Calculated properties

formula  case  method  remark  adsorption energy ΔE_ads (exothermic negative) [eV]  ΔE_f [Al(s), CH4(g), NH3(g), H2(g) reference] [eV]
Al(Me-amd)(C2H5)2 adsorbed on Al-terminated θ-CuAl2(001)  Me-amd: N,N'-dimethylacetamidinate  optB88-vdW//rev-vdW-DF2  the same calculation in rev-vdW-DF2 missed its lab check  -1.95  3.87